Calculated properties

Task: estimate the revTPSS result for orthorhombic tungsten ditelluride.
Answer: local spin moment on W 0.00 Bohr magnetons